First-principles data

Formula & Case & Functional & Remark & O–N distance [Å] & ω$_{max}$ of the defect (harmonic, host fixed) [cm⁻¹] & AIM charge q(O) of that atom [e] & AIM charge q(N) of that atom [e] \\
\hline
substitutional N on the O site in amorphous In-Ga-O (In:Ga = 1:2) & charge +1, as N bonded to an O, with O bonded to In at 2.07 Å, In at 2.23 Å, and N bonded to Ga at 1.93 Å, Ga at 1.96 Å, Ga at 1.98 Å & DFT-r2SCAN & a learned potential made the glass & 1.496 & 853 & -0.89 & -0.93 \\
a-InGaZnO (In:Ga:Zn = 1:2:1) with one O atom replaced by N & charge +1, as N bonded to an O, with O bonded to Zn at 1.92 Å, Ga at 2.10 Å, and N bonded to Ga at 1.88 Å, Ga at 1.90 Å, In at 2.11 Å & DFT-r2SCAN & a learned potential made the glass & 1.502 & 882 & -0.85 & -0.98 \\